Calculated properties

With an independent-particle absorption spectrum (r²SCAN+U, shifted to HSE06's gap), we obtain for LiMnVO4 (space group Cmcm) (gap: HSE06, wavelength: 589, thickness: 500) an Abbe value of 15.7.